Calculated properties

## trigonal ordered Cd$_{0.375}$Hg$_{0.25}$Zn$_{0.375}$S (P3m1), biaxial ε$_∥$ = -2%, (0001) plane
DFT (r2SCAN) results
lowest ω$_{opt}$(Γ) (< 0 if imaginary): 15.64 1/cm